First-principles data

Compound & Space group & Case & Functional & Remark & Result \\
\hline
H-precovered Si$_{0.5}$Ge$_{0.5}$(001)-(2×1), reaction site excepted, under −2.0% epitaxial strain to match Si & - & reaction Si2H6(g) → SiH3* + SiH3* (dissociative adsorption) at the two atoms of one dimer (bare Si and bare Si), lateral cell area of 2.36 nm² & transition-state theory on r2SCAN+rVV10 & this method missed its lab check on barriers; a lower path may exist; one random arrangement of the alloy & log rate (base 10, s⁻¹ per free site) with the gas at 1 Torr as the initial state, at 400 °C 0.1; log rate (base 10, s⁻¹ per free site) with the gas at 1 Torr as the initial state, at 600 °C 0.4; log rate (base 10, s⁻¹ per free site) with the gas at 1 Torr as the initial state, at 800 °C 0.7; log rate (base 10, s⁻¹ per free site) with the gas at 1 Torr as the initial state, at 1000 °C 0.9; log10 of the surface reaction rate constant in s⁻¹, starting from the adsorbed state, at 400 °C 7.9; log10 of the surface reaction rate constant in s⁻¹, starting from the adsorbed state, at 600 °C 8.9 \\
cubic Al$_{2}$Au & Fm$\bar{3}$m & interstitial Al & DFT (r2SCAN) & this method missed its lab check on diffusion in compounds & migration energy ΔE$_{m}$ 1.24 eV; activation energy for diffusion (formation + migration), stoichiometric crystal at 300 °C 2.74 eV \\
cubic Rh$_{2}$LiGe & Fm$\bar{3}$m & crystal structure from r2SCAN & r2SCAN with spin–orbit coupling & - & ρ₀ × λ, isotropic constant electron mean free path 11.1 ×10⁻¹⁶ Ω m² \\
reaction W((CH3)3CN)2(N(CH3)2)2* + O* → W(CH3C(CH2)(CH3)N)((CH3)3CN)(N(CH3)2)2* + OH* on W(110) & - & - & optB88-vdW//rev-vdW-DF2 & the same calculation in rev-vdW-DF2 missed its lab check & E$_{act}$ vs. separately adsorbed reactants 1.59 eV \\